Q: What does a collision-limit estimate on PBE0-D3(BJ) with Lindemann falloff give for the gas-phase reaction MoH2(EtCp)2 → MoH(EtCp)2 + H (remark: not checked against measurements)?
A: The log10 of an upper bound on the rate constant in s⁻¹ (300 °C, in 100 Pa of N2) is -7.7.

Task: estimate the a collision-limit estimate on PBE0-D3(BJ) with Lindemann falloff result for the gas-phase reaction Al(CH3O)Cl2 → AlCl2 + CH3O (remark: not checked against measurements).
Answer: log10 of an upper bound on the rate constant in s⁻¹ (300 °C, in 100 Pa of N2) -21.6

Task: estimate the a collision-limit estimate on CCSD(T)//PBE0-D3(BJ) with Lindemann falloff result for the gas-phase reaction Rh(EtCp)(CO)2 → Rh(CO)2 + EtCp (remark: not checked against measurements).
Answer: log10 of an upper bound on the rate constant in s⁻¹ (300 °C, in 100 Pa of N2) -15.2

Task: estimate the transition-state theory on CCSD(T)//PBE0-D3(BJ) with Lindemann falloff result for the gas-phase reaction Al(N(CH3)2)2(MeCp) → Al(cyclo[C(CH2)CHCHCHCH])(N(CH3)2) + HN(CH3)2 (remark: the same calculation in ωB97M-V missed its lab check on main-group rates; the saddle lies below the separated products).
Answer: log10 of an upper bound on the rate constant in s⁻¹ (300 °C, in 100 Pa of N2) -1.6

Task: estimate the a collision-limit estimate on CCSD(T)//PBE0-D3(BJ) with Lindemann falloff result for the gas-phase reaction CF2CO → CF2 + CO (remark: not checked against measurements).
Answer: log10 of an upper bound on the rate constant in s⁻¹ (300 °C, in 100 Pa of N2) 6.9

Task: estimate the a collision-limit estimate on ωB97M-V//PBE0-D3(BJ) with Lindemann falloff result for the gas-phase reaction C2H6 → C2H5 + H (remark: not checked against measurements).
Answer: log10 of an upper bound on the rate constant in s⁻¹ (300 °C, in 100 Pa of N2) -20.9

Q: What does a collision-limit estimate on PBE0-D3(BJ) with Lindemann falloff give for the gas-phase reaction CH3CHCHC(CH3)O → CH3C(O)CHCHCH2 + H (remark: not checked against measurements)?
A: The log10 of an upper bound on the rate constant in s⁻¹ (300 °C, in 100 Pa of N2) is -14.1.

Task: estimate the a collision-limit estimate on ωB97M(2)//PBE0-D3(BJ) with Lindemann falloff result for the gas-phase reaction cyclo[C(CH2CH3)CH2CH2CH2CH] → cyclo[C(CH2CH3)CH2CH2CHCH] + H (remark: not checked against measurements).
Answer: log10 of an upper bound on the rate constant in s⁻¹ (300 °C, in 100 Pa of N2) -15.6